crystal  symmetry  case  method  result
kawazulite (Bi2Te2Se)  -  -  AMSET without the carriers' screening of phonons (r2SCAN's bands fitted to HSE06's, with spin-orbit coupling)  AMSET-predicted Seebeck coefficient α at 900 K for 10¹⁹ cm⁻³ electron doping -133 μV K⁻¹; electron POP scattering rate at 900 K (undoped crystal) 115.9 per ps
In2Ga4O9  C2/m  temperature: 900, bands: hse06, carriers: electrons, doping: 19  AMSET without the carriers' screening of phonons (r2SCAN's bands fitted to HSE06's, with spin-orbit coupling)  AMSET-predicted Seebeck coefficient α at 900 K for 10¹⁹ cm⁻³ electron doping -254 μV K⁻¹; AMSET-calculated power factor (PF) at 900 K, maximised over electron concentration 2.6 μW/(cm K²); (S²σ)_max along the best-performing axis (n-type, T = 900 K, AMSET) 2.7 μW/(cm K²); AMSET peak σS² along the most favourable axis divided by σS² along the least favourable axis at equal n-type doping and 900 K 1.1; ZT at optimal n-type doping (T = 900 K, assumed κL) 0.19
ordered Mg0.25Hg0.75S  I-42m  temperature: 900, bands: hse06, carriers: electrons, doping: 19  AMSET without the carriers' screening of phonons (r2SCAN's bands fitted to HSE06's, with spin-orbit coupling)  AMSET-predicted Seebeck coefficient α at 900 K for 10¹⁹ cm⁻³ electron doping -209 μV K⁻¹; AMSET-calculated power factor (PF) at 900 K, maximised over electron concentration 3.1 μW/(cm K²); (S²σ)_max along the best-performing axis (n-type, T = 900 K, AMSET) 3.2 μW/(cm K²); AMSET peak σS² along the most favourable axis divided by σS² along the least favourable axis at equal n-type doping and 900 K 1.0; ZT at optimal n-type doping (T = 900 K, assumed κL) 0.23
ordered Mg0.2Zn0.8Se  I-4  temperature: 900, bands: hse06, carriers: electrons, doping: 19  AMSET without the carriers' screening of phonons (r2SCAN's bands fitted to HSE06's, with spin-orbit coupling)  AMSET-predicted Seebeck coefficient α at 900 K for 10¹⁹ cm⁻³ electron doping -212 μV K⁻¹; AMSET-calculated power factor (PF) at 900 K, maximised over electron concentration 4.8 μW/(cm K²); (S²σ)_max along the best-performing axis (n-type, T = 900 K, AMSET) 4.8 μW/(cm K²); AMSET peak σS² along the most favourable axis divided by σS² along the least favourable axis at equal n-type doping and 900 K 1.0; ZT at optimal n-type doping (T = 900 K, assumed κL) 0.34
CuCd2AlTe4  I-42m  -  AMSET without the carriers' screening of phonons (r2SCAN's bands fitted to HSE06's, with spin-orbit coupling)  AMSET-predicted Seebeck coefficient α at 900 K for 10¹⁹ cm⁻³ electron doping -204 μV K⁻¹; electron POP scattering rate at 900 K (undoped crystal) 75.0 per ps; fraction of electron scattering due to polar phonons in the pure crystal at 900 K 90 %
ordered MgSn0.5Ge0.5P2  I-4  temperature: 900, carriers: electrons, doping: 19  AMSET, without screening, in r2SCAN with spin-orbit coupling  AMSET-predicted Seebeck coefficient α at 900 K for 10¹⁹ cm⁻³ electron doping -503 μV K⁻¹
Bi2Se2S  R-3m  -  AMSET without the carriers' screening of phonons (r2SCAN's bands fitted to HSE06's, with spin-orbit coupling)  AMSET-predicted Seebeck coefficient α at 900 K for 10¹⁹ cm⁻³ electron doping -174 μV K⁻¹; electron POP scattering rate at 900 K (undoped crystal) 156.8 per ps; fraction of electron scattering due to polar phonons in the pure crystal at 900 K 93 %; electrical conductivity at an electron concentration of 10¹⁹ cm⁻³ and 900 K (AMSET) 89 S/cm
LaVN3  P21/c  temperature: 900, bands: hse06, carriers: electrons, doping: 19  AMSET without the carriers' screening of phonons (r2SCAN's bands fitted to HSE06's, with spin-orbit coupling)  AMSET-predicted Seebeck coefficient α at 900 K for 10¹⁹ cm⁻³ electron doping -518 μV K⁻¹; AMSET-calculated power factor (PF) at 900 K, maximised over electron concentration 1.2 μW/(cm K²); (S²σ)_max along the best-performing axis (n-type, T = 900 K, AMSET) 1.9 μW/(cm K²); AMSET peak σS² along the most favourable axis divided by σS² along the least favourable axis at equal n-type doping and 900 K 2.5; ZT at optimal n-type doping (T = 900 K, assumed κL) 0.11
HgBeTe2  I-42d  -  AMSET without the carriers' screening of phonons (r2SCAN's bands fitted to HSE06's, with spin-orbit coupling)  AMSET-predicted Seebeck coefficient α at 900 K for 10¹⁹ cm⁻³ electron doping -443 μV K⁻¹; electron POP scattering rate at 900 K (undoped crystal) 195.9 per ps; fraction of electron scattering due to polar phonons in the pure crystal at 900 K 89 %; electrical conductivity at an electron concentration of 10¹⁹ cm⁻³ and 900 K (AMSET) 32 S/cm
ZnAlSbTe  R3m  -  AMSET without the carriers' screening of phonons (r2SCAN's bands fitted to HSE06's, with spin-orbit coupling)  AMSET-predicted Seebeck coefficient α at 900 K for 10¹⁹ cm⁻³ electron doping -399 μV K⁻¹; electron POP scattering rate at 900 K (undoped crystal) 62.0 per ps